Simulation summary

rev-vdW-DF2 run on reaction AlH(hfac)* → Al(hfac)* + H* on Rh(111), hfac: hexafluoroacetylacetonate (remark: this method missed its lab check) finished: energy barrier for the surface reaction from the adsorbed initial state = 0.09 eV
r²SCAN ΔSCF on r²SCAN+rVV10 geometries run on pristine copper (111) substrate, Mo atom (in C5MoO5; bonded to 5 C, and to 2 Cu of the surface) of the adsorbed product of the step Mo(CO)6 → Mo(CO)5* + CO*, coverage 1.14 per nm² (remark: not checked against measurements; the product may have lower forms; less sure for a transition metal in a compound) finished: Mo 3d5/2 chemical shift ΔEB referenced to Mo with 6 C neighbours in hexacarbonylmolybdenum vapour after adding the work function of the surface without the adsorbate = -2.03 eV, initial-state part of the Mo 3d5/2 shift (relative to Mo bonded to 6 C in gaseous hexacarbonylmolybdenum, after adding the adsorbate-free surface's work function) = 0.27 eV, final-state (screening) part of the Mo 3d5/2 shift (relative to Mo bonded to 6 C in gaseous hexacarbonylmolybdenum, after adding the adsorbate-free surface's work function) = -2.30 eV
LDA run on Gd-substituted polar orthorhombic ZrO2 with Gd on 6.25% of cation sites and 1.56% of the O sites vacant to compensate it, (001) film at -2% biaxial strain, one quasi-random Zr30Gd2O63 cell, single domain, axis 1 the long one and 3 along the polarization as counted from fluorite (remark: not checked against measurements; the polar phase is strongly distorted; functionals disagree widely) finished: substrate-clamped piezoelectric constant d33,f in the out-of-plane direction = 5.17 pm/V
rev-vdW-DF2 run on W(OH)F4 adsorbed on Si-terminated t-WSi2(112) (remark: some starts fell apart, so it may be short-lived) finished: Bader charge on the adsorbate (net) = -1.23 e, work function shift on adsorption at 1 adsorbate per 1.24 nm² = 0.47 eV, highest harmonic wavenumber of the adsorbate = 3578 cm^-1
scalar-relativistic CCSD(T) run on isolated neutral Rb–Mo atom pair, lowest electronic state found, relative to the separate atoms (remark: not checked against measurements) finished: interatomic potential at 1.6 Å = 18.06 eV, interatomic potential at 1.8 Å = 8.504 eV, interatomic potential at 2 Å = 4.208 eV
PBEsol on rescaled r²SCAN geometries run on titanium aluminide (space group #123), free-standing (111) nanofilm (thickness 0.23 nm), indices of the four-atom cell, 1 atomic layer, 300 K, current along [11-2] (remark: not checked against measurements) finished: Sharvin conductance per unit width = 2.57 G₀/nm, ballistic electrical conductance divided by cross-section area = 0.865 ×10¹⁵ S/m², per-area ballistic conductance ratio (G/A)/(G/A)_bulk = 1.03, conductivity relative to bulk at the same constant relaxation time = 1.12, majority-spin ballistic conductance fraction G_maj/(G_maj + G_min) = 61 %
r²SCAN+rVV10 run on Si(111) capped by a monolayer of H, one on each topmost Si, etch step H(g) → H (on the site's own Si), with the surface's Si-Si (the named bond) parted, which frees SiH2(OH)2 (the first reaction of H• near the Si-Si back bond of (*Si)SiH(OH)2), 1.15 nm² cell (remark: this method missed its lab check on barriers; another bond may react more easily; its electronic state is in doubt; semilocal DFT tends to lower or remove radicals' barriers) finished: Ea,rev = 1.31 eV
r²SCAN run on HfO2 (space group Pca21), C on O's site next to Mg on Hf's site, in its lowest form at each charge (remark: its two charges lie on unlike sites or axes; not checked against measurements) finished: (4+/2+) defect level above the top of the valence band = 1.53 eV, pressure derivative of the (+4/+2) level position above the valence-band maximum = -7 meV/GPa, d(EC − ET)/dp, +4/+2 level = 19 meV/GPa
transition-state theory on PBE0-D3(BJ) run on the gas-phase reaction Pt(acac)2 + H2 → PtH(acac) + Hacac, acac: acetylacetonato (remark: not checked against measurements; the saddle lies below the separated products; oxidative addition wasn't searched) finished: log10 of the pseudo-first-order rate constant in s⁻¹ at 100 Pa of co-reactant and 200 °C = -9.1, log10 of the pseudo-first-order rate constant in s⁻¹ at 100 Pa of co-reactant and 300 °C = -6.5, log10 of the pseudo-first-order rate constant in s⁻¹ at 100 Pa of co-reactant and 400 °C = -4.6
HSE06 run on hexagonal La2O3 (space group P-3m1), Y on La's site, net spin 0 μB at charge 0 and 1 μB at charge -1 (remark: the host also self-traps holes; such energies were too low in their lab check) finished: vertical luminescence energy for valence-band hole capture, initial defect charge -1 = 4.04 eV
scalar-relativistic r²SCAN run on isolated neutral Rb–Sr atom pair, lowest electronic state found, classical scattering by the repulsive part of the potential, Rb striking Sr at rest, by laboratory energy (remark: not checked against measurements) finished: stopping cross section due to elastic nuclear collisions at 198 eV = 526 eV Å², stopping cross section due to elastic nuclear collisions at 593 eV = 921 eV Å², stopping cross section due to elastic nuclear collisions at 1975 eV = 1550 eV Å², stopping cross section due to elastic nuclear collisions at 5926 eV = 2440 eV Å²
r²SCAN run on platinum dialuminide (space group #225), off-center O on the Pt site finished: relaxation volume in a 192-site supercell = -0.8 Å³, distance from the point-defect atom to the closest aluminum atom = 1.86 Å, off-center displacement of the O defect atom = 1.12 Å, Q_Bader(O), defect atom = -1.82 e